According to PET-OMat-S (machine-learned potential), HfAuCuZn (F-43m) has a Hill shear modulus of 22.10 GPa, an E_VRH of 62.79 GPa, a second-order elastic constant C11 of 142.3 GPa, a second-order elastic constant C12 of 127.0 GPa, a second-order elastic constant C44 of 43.34 GPa and a polycrystalline Poisson's ratio ν (Hill average) of 0.421.

At the PET-OMat-S+D3(BJ) (machine-learned potential) level, K2Ca2I5Br (Amm2) shows a Hill shear modulus of 8.49 GPa, an E_VRH of 22.06 GPa, a highest phonon frequency at q = 0 for the cell used in the calculation of 200.3 cm^-1, a mixing enthalpy with respect to Cmcm KCaBr3 and Cmcm KCaI3 of -2.502 meV per atom, a polycrystalline Poisson's ratio ν (Hill average) of 0.299 and a polycrystalline longitudinal sound velocity of 2.776 km/s.

At the MACE-MPA-0 (machine-learned potential) level, CoPSe (Pmn2_1) shows a Hill shear modulus of 82.41 GPa, an E_VRH of 207.2 GPa, a polycrystalline Poisson's ratio ν (Hill average) of 0.257, a polycrystalline longitudinal sound velocity of 6.365 km/s, a v_t (polycrystal) of 3.641 km/s and a Debye temperature from elastic constants of 488.0 K.

According to PET-MAD-S 1.6 (machine-learned potential), InGa4As5 (Imm2) has a Hill shear modulus of 36.97 GPa, an E_VRH of 92.11 GPa, a polycrystalline Poisson's ratio ν (Hill average) of 0.246, an empirically estimated Vickers hardness of 5.582 GPa, a polycrystalline longitudinal sound velocity of 4.532 km/s and a v_t (polycrystal) of 2.631 km/s.